Computed values

We ran PBEsol on ordered In₀.₄Al₀.₆As (C2) (under biaxial strain of -1.5% in the (001) plane) and found that its longest As bond length in the first coordination shell is 2.625 angstrom and its ε_zz (z normal to the (001) plane) is 1.303 %.